Computed values

crystal  symmetry  case  method  calculated smallest direct gap [eV]  experiment
bismuth(III) sulfide (Bi2S3)  Pnma  -1% uniaxial strain along [010]  LDA  1.182  Bi2S3 (Pnma): smallest direct gap = 1.7 eV (electrodeposited film)